Calculated properties

Compound & Space group & System & Theory & Quadrupole coupling eQVzz/h of ¹¹⁵In [MHz] & Net spin on the atom (in its Voronoi cell) [electrons] \\
\hline
bixbyite In2O3 & Ia-3 & Tc on In's site, charge +1, spin 3/2, on the In site with 6 O at a mean 2.18 Å, about S6 symmetry, nucleus: In with 6 O at 2.12 to 2.27 Å, 3.35 Å from the atom with the most spin, mean of 6 alike & PBEsol on HSE06 geometries & 140 & 0.016 \\
monoclinic InGaZnO$_4$ (IGZO) & P2/m & Ir$_\text{Ga}$ defect, Ga and Zn ordered in rows, charge 0, spin 1, about Cs symmetry, nucleus: In with 6 O at 2.15 to 2.23 Å, 3.65 Å from the atom with the most spin, mean of 2 alike & PBEsol on HSE06 geometries & 151 & 0.001 \\